First-principles data

Q: What does PBEsol give for MgZn2HgTe4 (I-4, No. 82)?
A: The heat of formation is -0.43 eV atom⁻¹.

Q: What does r2SCAN0 give for a neutral vacancy on the P sublattice (site 1 of 4) in InGa5P6 (Pmm2, No. 25) (24-atom cell)?
A: The theoretical HOMO-LUMO gap is 0.000 eV.